DFT results

gaseous IrS, name: iridium monosulfide by ωB97X-D3(BJ) => interatomic distance d(Ir-S) 2.046 angstrom